Calculated properties

Ag₂InGaSe₄ in I4̄ was studied in GGA-PBEsol, where its elastic constant C11 equals 46.01 GPa, its elastic constant C12 equals 39.50 GPa, its elastic constant C13 equals 9.41 GPa, its elastic constant C33 equals 20.62 GPa and its elastic constant C44 equals -0.27 GPa.
NiCo₂Ge₂ in P4/mbm was studied in MACE-MPA-0 (machine-learned potential), where its elastic constant C11 equals 186.6 GPa, its elastic constant C12 equals 225.3 GPa, its elastic constant C13 equals 137.1 GPa, its elastic constant C33 equals 273.9 GPa and its elastic constant C44 equals 64.39 GPa.
AgW₃ in Fm3̄m was studied in PET-OMat-S (machine-learned potential) (remark: doubtful: the cell is unstable against strain in DFT), where its elastic constant C11 equals 207.3 GPa, its elastic constant C12 equals 254.9 GPa and its elastic constant C44 equals 111.1 GPa.
Within GGA-PBEsol, K₂CdSiS₄ in I4̄2m (remark: doubtful: the cell is unstable against strain in DFT) is found to have an elastic constant C11 of 40.12 GPa, an elastic constant C12 of 34.23 GPa, an elastic constant C13 of 25.05 GPa, an elastic constant C33 of 77.35 GPa and an elastic constant C44 of -19.49 GPa.
Within MACE-MPA-0 (machine-learned potential), Ti₅Pt₄Al in P4/mmm (remark: doubtful: the cell is unstable against strain in DFT) is found to have an elastic constant C11 of 168.4 GPa, an elastic constant C12 of 183.1 GPa, an elastic constant C13 of 120.0 GPa, an elastic constant C33 of 260.3 GPa and an elastic constant C44 of 54.74 GPa.
Within PET-OMat-S (machine-learned potential), HfPd₂NiGe₂ in P4̄m2 is found to have an elastic constant C11 of 133.6 GPa, an elastic constant C12 of 141.3 GPa, an elastic constant C13 of 86.87 GPa, an elastic constant C33 of 205.5 GPa and an elastic constant C44 of -25.96 GPa.
ZnSnBi2 in Fm-3m was studied in MACE-MPA-0 (machine-learned potential), where its elastic constant C11 equals 46.63 GPa, its elastic constant C12 equals 53.94 GPa and its elastic constant C44 equals -1.57 GPa.
Within AM05, Li₂Se in Pn3̄m (remark: doubtful: the cell is unstable against strain in DFT) is found to have an elastic constant C11 of 14.82 GPa, an elastic constant C12 of 17.54 GPa and an elastic constant C44 of 5.08 GPa.
Hg₃SnS₄ in Pm3̄m (in the unit cell of Pb₃SnS₄) was studied in PET-MAD-S 1.6 (machine-learned potential), where its elastic constant C11 equals 16.32 GPa, its elastic constant C12 equals 30.48 GPa and its elastic constant C44 equals 26.29 GPa.
Within GGA-PBEsol, LiLaO₂ in R3̄m (remark: doubtful: the cell is unstable against strain in DFT) is found to have an elastic constant C11 of 176.8 GPa, an elastic constant C12 of 85.28 GPa, an elastic constant C13 of 38.45 GPa, an elastic constant C33 of 61.02 GPa and an elastic constant C44 of 24.61 GPa.
V₂Al₅Fe in P4̄m2 was studied in MACE-MPA-0 (machine-learned potential) (remark: not the ground state), where its elastic constant C11 equals 140.3 GPa, its elastic constant C12 equals 156.5 GPa, its elastic constant C13 equals 102.4 GPa, its elastic constant C33 equals 180.4 GPa and its elastic constant C44 equals 81.36 GPa.
Within MACE-MPA-0 (machine-learned potential), Ti3Cr2C2N3 in R3m is found to have an elastic constant C11 of 427.4 GPa, an elastic constant C12 of 152.1 GPa, an elastic constant C13 of 139.8 GPa, an elastic constant C33 of 341.1 GPa and an elastic constant C44 of -271.0 GPa.
Within MACE-MPA-0 (machine-learned potential), RuMoN₂ in R3̄m is found to have an elastic constant C11 of 221.7 GPa, an elastic constant C12 of 238.9 GPa, an elastic constant C13 of 193.8 GPa, an elastic constant C33 of 450.8 GPa and an elastic constant C44 of 58.11 GPa.
YbBiO4 in I41/amd was studied in GGA-PBEsol (remark: doubtful: the cell is unstable against strain in DFT), where its elastic constant C11 equals 204.3 GPa, its elastic constant C12 equals 53.71 GPa, its elastic constant C13 equals 94.18 GPa, its elastic constant C33 equals 304.2 GPa and its elastic constant C44 equals 49.26 GPa.
Within PET-MAD-S 1.6 (machine-learned potential), AuHg₄ in I4/mmm (in the unit cell of AuAg₄) is found to have an elastic constant C11 of 178.0 GPa, an elastic constant C12 of 185.4 GPa, an elastic constant C13 of 169.7 GPa, an elastic constant C33 of 179.7 GPa and an elastic constant C44 of -8.06 GPa.
Pb₃HgTe₄ in R3̄m was studied in PET-MAD-S 1.6 (machine-learned potential) (remark: doubtful: the cell is unstable against strain in DFT), where its elastic constant C11 equals 47.69 GPa, its elastic constant C12 equals 40.49 GPa, its elastic constant C13 equals 32.10 GPa, its elastic constant C33 equals 57.63 GPa and its elastic constant C44 equals 4.33 GPa.
LaNi2S4 in I41/a was studied in GGA-PBEsol, where its elastic constant C11 equals 82.77 GPa, its elastic constant C12 equals 55.63 GPa, its elastic constant C13 equals 83.32 GPa, its elastic constant C33 equals 219.4 GPa, its elastic constant C44 equals 20.40 GPa and its largest spin moment on one atom equals 0.273 μB.
WRu in Pm3̄m was studied in PET-OMat-S (machine-learned potential) (remark: doubtful: the cell is unstable against strain in DFT), where its elastic constant C11 equals 22.19 GPa, its elastic constant C12 equals 401.9 GPa and its elastic constant C44 equals 65.20 GPa.
NbVN in P4/nmm was studied in GGA-PBEsol (remark: doubtful), where its elastic constant C11 equals 503.8 GPa.
Within PET-OMat-S (machine-learned potential), LaNiCoSn₂ in P4/nmm is found to have an elastic constant C11 of 135.4 GPa, an elastic constant C12 of 47.20 GPa, an elastic constant C13 of 83.55 GPa, an elastic constant C33 of 116.1 GPa and an elastic constant C44 of -8.51 GPa.
Y₂VNiO₆ in R3̄ was studied in MACE-MPA-0 (machine-learned potential), where its elastic constant C11 equals 260.6 GPa, its elastic constant C12 equals 180.6 GPa, its elastic constant C13 equals 70.66 GPa, its elastic constant C33 equals 161.2 GPa and its elastic constant C44 equals 31.29 GPa.
B2 RhTi in Pm3̄m was studied in SevenNet-l3i5 (machine-learned potential) (remark: doubtful: the cell is unstable against strain in DFT), where its elastic constant C11 equals 179.2 GPa, its elastic constant C12 equals 191.4 GPa and its elastic constant C44 equals 59.36 GPa.
NiAu3InBi in P3m1 was studied in PET-OMat-S (machine-learned potential), where its elastic constant C11 equals 106.1 GPa, its elastic constant C12 equals 120.9 GPa, its elastic constant C13 equals 72.67 GPa, its elastic constant C33 equals 75.28 GPa and its elastic constant C44 equals 11.67 GPa.
Within vdW-DF, AgRbLi₂Te₂ in P4mm is found to have an elastic constant C11 of 44.70 GPa, an elastic constant C12 of 4.59 GPa, an elastic constant C13 of 12.53 GPa, an elastic constant C33 of 30.21 GPa and an elastic constant C44 of -2.18 GPa.
Within PET-OMat-S (machine-learned potential), YRu₂Hg₃ in P6/mmm is found to have an elastic constant C11 of -1.19 GPa, an elastic constant C12 of 219.7 GPa, an elastic constant C13 of 86.25 GPa, an elastic constant C33 of 207.1 GPa and an elastic constant C44 of 49.82 GPa.
PbTe in F-43m (on the lattice of HgTe) was studied in MACE-MPA-0 (machine-learned potential), where its elastic constant C11 equals 57.81 GPa, its elastic constant C12 equals 82.05 GPa and its elastic constant C44 equals -31.41 GPa.
Within GGA-PBEsol, TiVSi in P4/nmm (remark: doubtful: the cell is unstable against strain in DFT) is found to have an elastic constant C11 of 188.3 GPa, an elastic constant C12 of 215.2 GPa, an elastic constant C13 of 91.77 GPa, an elastic constant C33 of 368.6 GPa and an elastic constant C44 of 98.14 GPa.
Within GGA-PBEsol, ScN in P6̄m2 (remark: doubtful: the cell is unstable against strain in DFT) is found to have an elastic constant C11 of 382.6 GPa, an elastic constant C12 of 137.5 GPa, an elastic constant C13 of 13.30 GPa, an elastic constant C33 of 620.4 GPa and an elastic constant C44 of -22.16 GPa.
Fe4Co3 in I4/mmm was studied in SevenNet-0 (machine-learned potential), where its elastic constant C11 equals 102.5 GPa, its elastic constant C12 equals 113.3 GPa, its elastic constant C13 equals 88.65 GPa, its elastic constant C33 equals 123.1 GPa and its elastic constant C44 equals 65.37 GPa.
Within SevenNet-l3i5 (machine-learned potential), ZrPt₂Si₂ in I4/mmm (in the unit cell of ZrNi₂Si₂) is found to have an elastic constant C11 of 409.0 GPa, an elastic constant C12 of 434.8 GPa, an elastic constant C13 of 315.0 GPa, an elastic constant C33 of 515.1 GPa and an elastic constant C44 of 48.21 GPa.
Mg₄Pt₂PdAu in R3̄m was studied in PET-OMat-S (machine-learned potential), where its elastic constant C11 equals 167.3 GPa, its elastic constant C12 equals 83.52 GPa, its elastic constant C13 equals 60.35 GPa, its elastic constant C33 equals 189.4 GPa and its elastic constant C44 equals 19.36 GPa.
YCrNi₆ in P4/mmm was studied in GGA-PBEsol, where its elastic constant C11 equals 261.7 GPa, its elastic constant C12 equals 122.1 GPa, its elastic constant C13 equals 132.0 GPa, its elastic constant C33 equals 253.3 GPa, its elastic constant C44 equals 84.65 GPa and its Poisson's ratio (Hill average) equals 0.303.